Calculated properties

| Formula | System | Functional | Remark | Mean initial-state O 1s core-level shift (CLS) in binding energy vs. the same atoms without the defect [eV] |
|---|---|---|---|---|
| amorphous-phase InGaZnO4 | 19 O atoms (those within 4 Å of the defect) at an O vacancy holding two H (charge 0; as two H on metals; the missing O was bonded to 1 In, 1 Ga and 1 Zn; nearest metals Ga at 1.9 Å, Zn at 2.3 Å, In at 2.5 Å, Ga at 2.8 Å and Ga at 3.1 Å) | r²SCAN | not checked against measurements; a learned potential made the glass; includes a lasting rearrangement of the glass | -0.02 |